a Ta6Mo(10-11) slab (R-3) (8.2 Å thick film) was studied in r2SCAN, where its work function equals 3.90 eV.
Within r2SCAN, RbNbI6 (R-3) (remark: doubtful) is found to have a directionally averaged hole effective mass (harmonic mean) of 0.688 m_e.
A neutral Cr-site vacancy in TiCrC2 (P6_3/mmc) (32-site supercell, all Δμ = 0 relative to the elemental phases) was studied in LAK (remark: doubtful: it includes the strain energy of another functional's geometry), where its ΔE_f equals 4.18 eV.
Within r2SCAN, PtAl4Si (R-3m) is found to have a lattice constant a of 4.226 Å and a unit cell dimension c of 20.37 Å.
Within PBEsol, BiIn3S6 (P2_1/m) is found to have an enthalpy of formation of -0.54 eV atom⁻¹.
Within rev-vdW-DF2, a RuWO5(100) slab (Pmma) (3.8 Å thick film) (remark: doubtful) is found to have a DOS near E_F (about ±0.2 eV) of 0.515 states/eV per atom.
Within r²SCAN+D3(BJ)-ATM+SOC, a neutral Sc-site vacancy in YScInAl (F-43m) (32-site supercell, all Δμ = 0 relative to the elemental phases) (remark: doubtful: it includes the strain energy of another functional's geometry) is found to have a ΔE_f of 1.66 eV.
a Cu2InGaSe2Te2(100) slab (C2) (11.8 Å thick film) was studied in HSE06, where its electron affinity equals 3.53 eV.
Within r²SCAN-L, a neutral Hf-site vacancy in HfTiGe (P4/nmm) (periodic cell with 24 atoms) is found to have a DOS near E_F (about ±0.4 eV) of 0.877 states/eV per atom.
Neutral interstitial Cl in K2TlSbCl6 (R3) (30-site supercell, all Δμ = 0 relative to the elemental phases) was studied in HSE06 (remark: doubtful: it includes the strain energy of another functional's geometry), where its ΔE_f equals 0.40 eV.
Within PBEsol, Hg replacing Ga (5-fold site) in Y3Au7Ga4 (P-1) (substitution level 1/8) is found to have a substitutional energy of 0.87 eV.
Within r²SCAN+rVV10, a NbNi2Al3(110) slab (P4/mmm) (8.1 Å thick film) (remark: doubtful: it includes the strain energy of another functional's geometry) is found to have a surface energy per unit area of 2.14 J m-2.